Calculated properties

[r2SCAN+rVV10] HCl adsorbed on TiN(111), with a full layer of O in the places of the next N, coverage 1.08 per nm², intact (remark: an idealized termination): E_def(surface) = 0.01 eV, energy cost of distorting the adsorbate from its free geometry to its adsorbed geometry = 0.00 eV, E_int between the deformed adsorbate and surface = -0.20 eV, nonlocal vdW term of the adsorption energy = -0.10 eV, ΔZPE of adsorption = 0.04 eV, highest harmonic wavenumber of the adsorbate = 2809 cm⁻¹
[r2SCAN+rVV10] AlMe2(OiPr) adsorbed on amorphous SiO2 with 4.1 Si-CH3 per nm², coverage 0.69 per nm², intact (remark: one small patch, and a learned potential made the glass): E_def(surface) = 2.77 eV, energy cost of distorting the adsorbate from its free geometry to its adsorbed geometry = 0.91 eV, E_int between the deformed adsorbate and surface = -5.04 eV, nonlocal vdW term of the adsorption energy = -0.74 eV
[r2SCAN+rVV10] SiH3(NMe2) adsorbed on hydroxylated bixbyite In2O3(111), with 3.4 bridging OH per nm², coverage 0.56 per nm², intact (remark: a bond of the surface opens): E_def(surface) = 1.71 eV, energy cost of distorting the adsorbate from its free geometry to its adsorbed geometry = 2.56 eV, E_int between the deformed adsorbate and surface = -5.79 eV, nonlocal vdW term of the adsorption energy = -0.51 eV
[r2SCAN+rVV10] SiH3(NMe2) adsorbed on bare InP(110), coverage 0.68 per nm², intact: E_def(surface) = 0.22 eV, energy cost of distorting the adsorbate from its free geometry to its adsorbed geometry = 0.33 eV, E_int between the deformed adsorbate and surface = -1.61 eV, nonlocal vdW term of the adsorption energy = -0.39 eV
[r2SCAN+rVV10] HfCp2Me2 adsorbed on amorphous Si3N4 with 4.3 NH2 and 4.3 NH per nm², coverage 0.86 per nm², intact (remark: one small patch, and a learned potential made the glass; the surface is metastable, as it has a lower form): E_def(surface) = 0.04 eV, energy cost of distorting the adsorbate from its free geometry to its adsorbed geometry = 0.02 eV, E_int between the deformed adsorbate and surface = -0.90 eV, nonlocal vdW term of the adsorption energy = -0.58 eV
[r2SCAN+rVV10] CF3COOH/Si(100)-(2×1) with OH and H on opposite ends of each dimer and every OH on the same side of the row, coverage 0.85 per nm², intact (remark: at best metastable, as a reacted form is lower in r2SCAN+rVV10): E_def(surface) = 0.17 eV, energy cost of distorting the adsorbate from its free geometry to its adsorbed geometry = 0.11 eV, E_int between the deformed adsorbate and surface = -1.11 eV, nonlocal vdW term of the adsorption energy = -0.24 eV
[r2SCAN+rVV10] NH3 adsorbed on fluorinated rutile SnO2(110), with 4.7 terminal F and 4.7 bridging F per nm², coverage 0.78 per nm², intact: E_def(surface) = 1.08 eV, energy cost of distorting the adsorbate from its free geometry to its adsorbed geometry = 0.01 eV, E_int between the deformed adsorbate and surface = -2.33 eV, nonlocal vdW term of the adsorption energy = -0.18 eV, ΔZPE of adsorption = 0.16 eV, highest harmonic wavenumber of the adsorbate = 3545 cm⁻¹
[r2SCAN+rVV10] atomic fluorine adsorbed on the clean (111) facet of Ni, coverage 1.20 per nm²: E_def(surface) = 0.10 eV, E_int between the deformed adsorbate and surface = -4.40 eV, nonlocal vdW term of the adsorption energy = -0.09 eV, ΔZPE of adsorption = 0.05 eV, highest harmonic wavenumber of the adsorbate = 403 cm⁻¹